1. InCu$_{3}$ (Fm$\bar{3}$m, cubic), start: r²SCAN: G0W0 from r²SCAN G0W0 quasiparticle lifetime of electrons 2 eV above the Fermi level 24.5 fs, electron λ$_{inel}$ (2 eV, G₀W₀) 31.1 nm, G0W0 quasiparticle lifetime of holes 2 eV below the Fermi level 23.6 fs, G0W0 hole inelastic mean free path at 2 eV 10.5 nm, electron λ$_{inel}$ (5 eV, G₀W₀) 6.1 nm
2. Hf10CuGa2Sb5 (Cm), (010) surface: r²SCAN+rVV10 specific surface energy 1.43 J/m2
3. HfB (hafnium monoboride) (R$\bar{3}$m, rhombohedral), spin-orbit: if heavy: Ziman's formula (on r²SCAN's electron-phonon coupling, with PBEsol's spin-orbit correction) phonon-limited temperature coefficient of resistivity α (300 K) 0.393 % per K
4. MgGeTeO$_{6}$ (P4$_{2}$nm, tetragonal): r²SCAN computed E$_{g}$ 1.96 eV
5. HfTe$_{5}$ (hafnium pentatelluride) (Cmcm, orthorhombic): vdW-DF3-opt2 formation energy from the elements -0.42 eV atom⁻¹
6. AuTlGeTe$_{3}$ (Cmcm, orthorhombic): r²SCAN theoretical density 8.36 g cm⁻³, energy relative to the most stable decomposition products 104 meV per atom, cohesive energy E$_{c}$ 2.77 eV atom⁻¹, density of states at the Fermi level 0.46 per eV per atom
7. Pd5B (P21/c): r²SCAN theoretical density 10.86 g cm⁻³, energy relative to the most stable decomposition products -3 meV per atom, cohesive energy E$_{c}$ 4.68 eV atom⁻¹, density of states at the Fermi level 0.31 per eV per atom
8. SnZrO$_{3}$ (R$\bar{3}$, rhombohedral): HSE mean atomic volume 19.6 Å3/atom
9. PbSc2O4 (Pnma): r²SCANh formation energy from the elements -3.04 eV atom⁻¹
10. Bi3TiO7 (C2221): r²SCAN, with independent particles film k at 365 nm 0.57, film refractive index at 365 nm 2.85
11. ZnSi$_{4}$C$_{3}$N$_{2}$ (I$\bar{4}$m2, tetragonal), temperature: 300, grain: 20: r²SCAN lattice thermal conductivity along [001] at 300 K obtained by solving the BTE with r2SCAN force constants 52.22 W m-1 K-1
12. PtSbAs (P2$_{1}$3, cubic): r²SCAN incompressibility 133 GPa